r²SCAN+rVV10 run on clean TiN(100), In atom (bonded to 3 Cl) of intact adsorbed InCl3, adsorbed at an areal density of 0.86/nm² (remark: partly dissociated, with a bond stretched by over 18%) finished: smallest bond length d(In–Cl) = 2.70 Å, longest In–Cl bond length = 2.82 Å, height relative to the topmost heavy atom of the surface before adsorption = 4.1 Å